DFT results

Q: What does r²SCAN give for B at the (20-21)[1-210] symmetric tilt grain boundary in hcp Ru (interstitial, 4.18 solute atoms per nm²)?
A: The nearest-neighbour B–Ru spacing (minimum) is 2.09 angstrom, the net Bader charge of the B solute atom is -0.05 e and the solute-induced expansion normal to the boundary (relative to the clean boundary) is 0.20 angstrom.